Simulation summary

initially bare α-MoO3(010), after adsorbing 5.4 HF per nm², 1.29 nm² cell by r²SCAN+rVV10 (remark: a rebuilt layer, which a real surface needn't reach; from a provisional projection; the slab may be too thin) -> initial-state average ICOHP of the back bonds to Mo left unbroken, for surface O that gains 1 added H neighbours -5.21 eV, post-modification mean ICOHP of surviving back bonds to Mo at surface O bonded to 1 added H -4.96 eV